* fcc Ar: CHGNet 0.3.0+D3(BJ) (machine-learned potential) E − E_hcp 0.01 meV/atom